Calculations on YAlN2 (yttrium aluminum nitride) in P-4m2 (Pm order with 67% unlike pairs) with PET-OMAD-S (machine-learned potential) yield a relative energy E_rel (reference: R3m ordering) of -58.67 meV atom⁻¹.
With PET-OMat-S (machine-learned potential), we obtain for In2GaAsSb2 in Imm2 (+3.6% biaxial strain in the (010) plane, other dimensions held) (remark: without LO-TO splitting) a top zone-centre optical mode of 185 cm-1.